crystal  symmetry  case  method  remark  result
ferroelectric orthorhombic hafnia  -  Zr atom occupying a Hf lattice site neighboring an O-site vacancy, charge -1, spin 1/2, on the O site with 4 Hf at a mean 2.18 Å, about C1 symmetry, nucleus: O with 3 Hf at 2.11 to 2.22 Å and 1 Zr at 2.16 Å, 2.16 Å from the atom with the most spin  DD-PBE0 on HSE06 geometries  the electron may be partly the host's own  isotropic ¹⁷O HFCC -3.29 MHz; anisotropic ¹⁷O hyperfine coupling constant b (A∥ = a + 2b) -2.62 MHz; ¹⁷O quadrupolar coupling constant CQ -1.41 MHz; Voronoi atomic spin population ρ 0.041 electrons
bare Al(111)  -  surface Al atom (bonded to 9 Al, and to O and N of the adsorbate; 0.2 Å above the adsorbate-free surface's top heavy atom) beside intact adsorbed NO, coverage 0.91 per nm²  RPBE ΔSCF on r2SCAN+rVV10 geometries  its lab check passed, but had no case like this; at best metastable, as a reacted form is lower  binding energy of the Al 2p3/2 photoemission line (zero at the Fermi level, calibrated using one measured line) 72.92 eV; aluminum 2p3/2 core-electron binding energy shift (ΔCEBE) from the same level in the substrate 0.28 eV
bare, unpassivated (001) surface of the C54 polymorph of TiSi2  -  N atom (in C8H24N4Ta; bonded to 2 C and Ta; N-C 1.44 to 1.46 Å, N-Ta 2.04 Å) of reacted Ta(NMe2)5 (split into C8H24N4Ta (on Si and Ti) and C2H6N (on Ti)), coverage 0.64 per nm²  PBEsol ΔSCF on r2SCAN+rVV10 geometries  not checked against measurements; the thin slab distorts; the surface is metastable, as it has a lower form; other products may be lower  core-level N 1s binding-energy shift (relative to N bonded to 2 C and Ta in gaseous Ta(NMe2)5, a mean over 5 such atoms, after adding the adsorbate-free surface's work function) -0.69 eV
Ti5Si3  P63/mcm  interstitial C next to a vacancy of Ti, vacancy on the 6g Ti site  RPBE  not checked against measurements; a lower pair with a displaced host atom isn't counted; probably only metastable against splitting into two defects  ΔEf relative to the most stable C site (Ti-rich limit set by E_f = 0 for a native defect) 4.46 eV; ΔEf relative to the most stable C site (Si-rich limit set by E_f = 0 for a native defect) 3.03 eV; formation energy relative to the most stable C site, at the midpoint of the chemical potential range 3.74 eV
N-decorated O vacancy near the interface of amorphous SiO2 on amorphous InGaZnO4  -  1.3 Å into the amorphous InGaZnO4 from interface 1  HISS  one site in one model; a metastable level in HSE06; the glass itself may hold the carrier; the passivant doesn't stay bonded at the defect; includes a wider rearrangement of the stack; an unsure charge correction; the same calculation in HSE06 missed its lab check  (+4/+3) charge transition level above the VBM of amorphous InGaZnO4 3.35 eV
ZnTe  F-43m  vacancy of Zn, net spin 1 μB at charge -1 and 0 μB at charge -2  HISS  such values missed their lab check  ħω_eff, charge state q = -1, along the -1/-2 configuration coordinate 9 meV; E_rel (q = -2, from the q = -1 geometry) 0.27 eV; dimensionless Huang–Rhys coupling constant S for the defect relaxing in charge state -2 from its charge -1 geometry 23; ħω_eff, charge state q = -2, along the -1/-2 configuration coordinate 11 meV; emission bandwidth at 0 K for electron capture by a center of charge -1 0.14 eV
a-In–Ga–Zn–O with cation ratio In:Ga:Zn = 3:2:1  -  O atom (bonded to 1 In, 1 Ga and 1 Zn; 3.24 Å from the defect) at an O vacancy (charge 0; the missing O was bonded to 1 In, 1 Ga and 2 Zn; nearest metals In at 1.7 Å, Zn at 1.9 Å, Zn at 2.2 Å, Ga at 2.6 Å and In at 3.6 Å)  r2SCAN meta-GGA  not checked against measurements; a learned potential made the glass; includes a lasting rearrangement of the glass; with the core hole its sign may differ  ΔEB(O 1s, initial state) with respect to the pristine-film O average -0.18 eV; initial-state ΔBE(O 1s) vs. the same atom without the defect 0.02 eV
4H-SiC(11-20), clean before adsorbing 14.9 Cl nm⁻²  -  reaction Cl(g) → Cl(surface), 1.07 nm² cell  RPBE//r2SCAN+rVV10  r2SCAN+rVV10 missed its lab check on metals; a rebuilt layer, which a real surface needn't reach  mean energy change of the reaction on going from zero to this coverage -2.72 eV
zinc-blende Si0.5Ge0.5  -  Cd atom occupying a Si lattice site, an ordered alloy, charge -1, spin 1/2, about Cs symmetry, nucleus: Si with 4 Ge at 2.39 to 2.41 Å, 6.2 Å from the atom with the most spin, mean of 2 alike  PBEsol on HSE06 geometries  sensitive to the k-mesh  Voronoi atomic spin population ρ 0.025 electrons
Si(111)-2×2 with adatoms plus rest atoms, clean  -  S atom (in SH; bonded to H, and to Si of the surface) of reacted H2S (split into SH (on Si) and H (on Si)), coverage 0.65 per nm²  PBEsol ΔSCF on r2SCAN+rVV10 geometries  its lab check passed, but had no case like this; the real surface's full reconstruction is left out; other products may be lower  S 2p3/2 BE (vs. E_vac of the adsorbate-free surface, one-point calibration to experiment) 167.22 eV
a-In–Ga–Zn–O with cation ratio In:Ga:Zn = 2:1:2  -  Zn atom (bonded to 4 O; 3.11 Å from the defect) at an O vacancy holding two H (charge +2; as one H on metal and a hydroxyl; the missing O was bonded to 1 In, 1 Ga and 1 Zn; nearest metals Ga at 1.7 Å, In at 2.3 Å, Zn at 2.4 Å, In at 3.3 Å and Zn at 3.4 Å)  LAK on r2SCAN geometries  such values missed their lab check; a learned potential made the glass  ⁶⁷Zn quadrupolar coupling constant C_Q 21.5 MHz
cubic Y2O3  Ia-3  F on O's site next to F on O's site, charge -1, spin 1/2, about C1 symmetry  HSE06 hybrid DFT  -  N↑ − N↓ summed over all F atoms 0.00 electrons; N↑ − N↓ summed over all O atoms 0.35 electrons; N↑ − N↓ summed over all Y atoms 0.65 electrons
4-cation-layer (0001) free-standing slab of La2O3 in the hexagonal P-3m1 phase  -  indexed on a 3.9 × 3.9 × 6.1 Å cell, 2×2 cell, with 1 H2O taken up on each face per 53 Å² cell  one-shot HSE06 on r2SCAN+rVV10 orbitals and geometries  not checked against measurements; it may have no barrier to the lower form; sensitive to the arrangement of H; only metastable; the k-mesh can miss a band edge  IP (average of both sides) 5.76 eV; mean electron affinity of the two faces 1.04 eV; computed band gap Eg (counting any surface states) 4.7 eV
α-cristobalite SiO2(101) with 2.4 OSiMe3 and 2.4 OH per nm²  -  C atom (in C5H8O2; bonded to 3 H and C; one of 2 alike) of reacted acetylacetone (enol) (turned into C6H11O2 (with CH3 from the slab, on Si)), coverage 0.61 per nm²  r2SCAN ΔSCF on r2SCAN+rVV10 geometries  not checked against measurements; one of several forms of this termination; other products may be lower  C 1s chemical shift relative to C bonded to 3 H and C in gas-phase Hacac, mean of 2 such atoms -1.66 eV; initial-state part of the C 1s shift (relative to C bonded to 3 H and C in gaseous Hacac, a mean over 2 such atoms) -0.71 eV; final-state (screening) part of the C 1s shift (relative to C bonded to 3 H and C in gaseous Hacac, a mean over 2 such atoms) -0.95 eV
reaction IrCl(CO)3* → Ir(CO)3* + Cl* on Si-terminated IrSi(011) (axes b < a < c) precovered with 7.6 CH3 per nm²  -  1.57 nm² cell  harmonic transition-state theory on optB88-vdW//rev-vdW-DF2  the same calculation in rev-vdW-DF2 missed its lab check on clean surfaces' barriers; the saddle has no imaginary mode on a rigid slab; the surface itself rearranges; the layer rearranges into a higher form than its reference, and a lower one may exist; may be too fast, as any rise to the separated fragments isn't counted  common logarithm of the reaction probability per surface collision from the gas phase at 300 °C, layer blocking not included -15.0
Si dangling bond, Si_3 backbonds, near the SiO2/Si0.75Ge0.25(001) interface with Si0.75Ge0.25 pseudomorphic to Si  -  0.8 Å into the Si0.75Ge0.25 from interface 2, total charge 0, reaction: Si• + HCl → Si-Cl + H  r2SCAN meta-GGA  one path at one site in one model; not checked against measurements  reaction energy at infinite separation of reactants and products 1.15 eV
short-circuited W(110)/ZrO2(001)/W(110) capacitor with a polar Pca2_1 film  -  8 cation planes thick, bcc W strained to fit the film, abrupt single-domain model, polarization counted from cubic fluorite, with 1/2 O removed for each outermost cation at its top interface  PBEsol on r2SCAN+rVV10 geometries  not checked against measurements; such voltages were far off in lab checks, mostly with the wrong sign  top-minus-bottom electron barrier asymmetry at D = 0, expressed as a voltage -0.30 V
rutile germania  -  Fe atom occupying a Ge lattice site, charge -1, spin 5/2, about D2h symmetry, nucleus: Ge with 6 O at 1.85 to 1.93 Å, 3.42 Å from the atom with the most spin, mean of 4 alike  DD-PBE0 on HSE06 geometries  the isotropic part lacks core polarization  isotropic component of the germanium-73 hyperfine tensor -0.68 MHz; ⁷³Ge dipolar hyperfine constant T (A∥ = a_iso + 2T) -0.09 MHz
polar orthorhombic (Pca21) HfO2 with Y on 12.5% of the cation sites and compensating vacancies on 3.12% of the O sites, with the dopants clustered on neighbouring sites  -  stress-free, Hf28Y4O62 cell, uniform polarization reversal with oxygen crossing the cation planes, through Pbcm  HSE06 on r2SCAN+rVV10 geometries  -  computed band gap Eg (at the transition state) 4.9 eV
ordered GeSe0.25S0.75  P-1  interstitial Al atom, an ordered alloy  G0W0@r2SCAN + r2SCAN+rVV10 relaxation energies  a lower state may be missing; a charge may not be stable; not converged with the cell's size; not checked against measurements  charge-state transition level (2+/+) referenced to the VBM 0.48 eV
[GeCl(OH)(H2O)](aq)  -  trigonal pyramidal, singlet  B3LYP-D4/C-PCM with 12 explicit outer waters  -  d_avg(Ge–Cl) 2.354 Å; mean Ge–O(hydroxido) bond length 1.878 Å; ⟨r(Ge–OH2)⟩ 2.104 Å; count of donated hydrogen bonds to outer-sphere water 3; number of solute–outer water hydrogen bonds with the solute as acceptor 3
reconstructed bare β-Si3N4(0001)  -  one impact of a neutral 25 eV Ne atom, incident along the normal, aimed at a point 0.1 Å from the highest Si atom, on a line that passes 0.10 Å from Si 0.6 Å below the top and 1.66 Å from N at the top, slab at 0 K  r2SCAN molecular dynamics  not checked against measurements; one trajectory, not a mean  kinetic energy of the reflected neon atom 4.89 eV; fraction of incident energy retained by the reflected Ne 19.5 %; polar emission angle of reflected neon, measured from the target normal 23 deg; scattering angle θ of reflected neon (from the direction of incidence) 157 deg
2H-aluminum nitride  -  B atom occupying an Al lattice site neighboring a Hf atom occupying an Al lattice site, charge -1  r2SCAN meta-GGA  the ground state's spin is unsure  net atomic charge from Bader analysis for one N atom 3.1 Å from the center of the defect -2.40 e; net atomic charge from Bader analysis for one N atom 3.3 Å from the center of the defect -2.28 e; net atomic charge from Bader analysis for one N atom 3.4 Å from the center of the defect -2.40 e; q_Bader(Al) averaged over 2 atoms 3.4 Å from the defect center 2.40 e; net atomic charge from Bader analysis for one N atom 3.8 Å from the center of the defect -2.40 e; net atomic charge from Bader analysis for one N atom 3.9 Å from the center of the defect -2.31 e
a-In–Ga–Zn–O with cation ratio In:Ga:Zn = 2:1:3  -  Zn atom (bonded to 4 O; 2.45 Å from the defect) at interstitial H (charge +1; as a hydroxyl; nearest metals Zn at 2.4 Å, In at 2.7 Å, In at 2.7 Å, Zn at 2.9 Å and Zn at 3.0 Å)  HSE06 on r2SCAN geometries  such values missed their lab check; a learned potential made the glass  ⁶⁷Zn quadrupolar coupling constant C_Q -24.0 MHz
lone P ad-atom on Ti(0001)  -  -  r2SCAN+rVV10  this method missed its lab check on barriers  hopping diffusion barrier E_hop along the lowest-barrier direction 0.250 eV
amorphous ternary oxide containing indium and gallium in a mole ratio of 1 to 2  -  Ga atom (with a share of the trapped electrons; neighbours O at 1.88, 1.88 and 1.89 Å; nearest metal In at 2.61 Å; 3.06 Å from the defect) at interstitial H (charge -1; as a hydroxyl; nearest metals Ga at 2.3 Å, In at 2.5 Å, In at 2.5 Å, In at 2.8 Å and Ga at 3.1 Å)  r2SCAN ΔSCF  not checked against measurements; a learned potential made the glass; metals trap two of the electrons, and in HSE06 such forms are almost never as stable as charge +1; includes a lasting rearrangement of the glass; without the cell's charged background, about 0.2 eV higher per unit of positive charge  core-electron binding energy shift ΔCEBE of Ga 2p from the Ga mean in the defect-free film -0.54 eV
[Ge(C2H4NO2)2(OH)3]⁻ in aqueous solution  -  octahedral, singlet, ligand bound by 2 amine N and 1 carboxyl O; ligand, in any protonation state: glycinate  ωB97M-V/SMD//B3LYP-D4 with no outer waters  -  IAO charge on Ge 1.63 e; mean intrinsic atomic orbital charge per glycinate ligand -0.51 e; average net charge per OH⁻ ligand from IAO population analysis -0.54 e; q_IAO(most positive H) 0.392 e
Ga-doped MgZnO2 (Pmc2₁) with 3.12% of the Zn sites replaced by Ga (6.6×10²⁰ cm⁻³)  -  ordered alloy, periodic array of neutral dopants, at the undoped r2SCAN lattice, no spin-orbit coupling  TASK on r2SCAN geometries  not checked against measurements  rms electron–defect scattering matrix element of the dopant multiplied by supercell volume Ω, for q = 0.56 Å⁻¹ at 0.78 eV from the conduction band edge 110 eV Å³
reaction Rh(hfac)(CO)2* → Rh(CF3C(O)CC(CF3)O)(CO)2* + H* on Rh(211) precovered with 10.1 H per nm²  -  1.78 nm² cell, hfac: hexafluoroacetylacetonate  rev-vdW-DF2  this method missed its lab check on clean surfaces' barriers; the barrier may be far too high, as the path may not begin at the reactant's lowest pose  ETS − EIS, with the adsorbed reactant as initial state 1.21 eV; ETS relative to the gas-phase reactant -1.74 eV
osmium (Os)  P63/mmc  Li diffusing by the vacancy mechanism, on Os's site, paired with a vacancy of Os  r2SCAN meta-GGA  this method missed its lab check on differences between solutes  intrinsic diffusion activation energy (equilibrium vacancies) 5.84 eV; Q at fixed vacancy concentration 2.57 eV
thermal ALD growth of RhAl (Rh(CH2CHCH2)3 → AlH3(N(CH3)3)) on RhAl(110) with mixed Al/Rh termination  -  doses: 10 Pa for 2 s then 100 Pa for 10 s, with 5 s purges  a mean-field microkinetic model on RPBE//rev-vdW-DF2 (worse than guessing on published processes)  this model missed its lab check; the model has no sink for the precursor's carbon, so any that stays limits growth; the cycles deposit an excess of the co-reactant's metal, with solid C favoured; the co-reactant alone keeps depositing its own metal  net Al growth per cycle at 300 °C 1.4e+06 atoms/nm²; net Rh growth per cycle at 300 °C 0.00 atoms/nm²
the gas-phase oxygen transfer Ir(C2H4)(acac) + N2O → IrO(C2H4)(acac) + N2  -  acac: acetylacetonate  r2SCAN-D4//ωB97X-D3(BJ)  the same calculation in ωB97M-V missed its lab check on transition metals' reaction enthalpies; strong spin-orbit coupling is left out  ΔH_rxn at 298 K -270.2 kJ mol⁻¹